DFT results

[r2SCAN] Ti2HfN (010) surface in No. 12: surface energy = 2.13 J/m2
[r²SCAN+rVV10] K2Pb2Ge2O7 in P-3, (0001) surface: surface energy = 0.40 J/m2
[r2SCAN] Ga2Fe3Mn3 (0001) surface in No. 187: surface energy = 1.70 J/m2
[r²SCAN+rVV10] In6HgTe4 (11-1) surface in No. 2: surface energy = 0.38 J/m2